HSE06 hybrid DFT gives interstitial H near the Si$_{0.5}$Ge$_{0.5}$/Si(001) interface, with the Si$_{0.5}$Ge$_{0.5}$ pseudomorphic (6.8 Å into Si, measured from interface 1, 2 Si bonds (q = +1), 1 Si bonds (q = -1)) (remark: one site in one model; a metastable level; this method missed its lab check) a (+1/0) charge transition level above the VBM of Si$_{0.5}$Ge$_{0.5}$ of 0.41 eV, a thermodynamic transition level (+1/0), energy below the conduction band edge of Si$_{0.5}$Ge$_{0.5}$ of 0.33 eV, an ε(+1/0) − E$_{VBM}$, Si of 0.92 eV, a thermodynamic transition level (+1/0), energy below the conduction band minimum of Si of 0.21 eV, a (0/-1) charge transition level above the VBM of Si$_{0.5}$Ge$_{0.5}$ of 0.12 eV and a thermodynamic transition level (0/-1), energy below the conduction band edge of Si$_{0.5}$Ge$_{0.5}$ of 0.62 eV.
HSE06 hybrid DFT predicts that a Si dangling bond (backed by two Si and one Ge, a centre of the Pb family) near the interface of SiO2 on Si0.5Ge0.5(001) strained to Si (0.9 Å into the Si0.5Ge0.5 from interface 1) (remark: one site in one model; one charge is only metastable; this method failed its lab check on Si and SiC) has a (+1/0) charge transition level above the VBM of Si$_{0.5}$Ge$_{0.5}$ of -0.37 eV, a thermodynamic transition level (+1/0), energy below the conduction band edge of Si$_{0.5}$Ge$_{0.5}$ of 1.11 eV, a (+1/0) charge transition level above the a-SiO$_{2}$ VBM of 3.62 eV and an energy from the +1/0 transition level up to the amorphous SiO$_{2}$ CBM of 3.85 eV.
HISS gives an interstitial H defect in the near-interface region of a HfO$_{2}$/SiO$_{2}$/Si$_{0.5}$Ge$_{0.5}$(001) stack with the Si$_{0.5}$Ge$_{0.5}$ strained to match Si (6.7 Å into the Si0.5Ge0.5 from interface 1, the upper (001) face of Si0.5Ge0.5 against SiO2, bonded to 1 Ge + 1 Si at charge +1, bonded to 1 Si at charge -1) (remark: one site in one model; includes a wider rearrangement of the stack; its depth differs with its charge; the same calculation in HSE06 missed its lab check) a (+1/-1) charge transition level above the VBM of Si$_{0.5}$Ge$_{0.5}$ of 0.50 eV.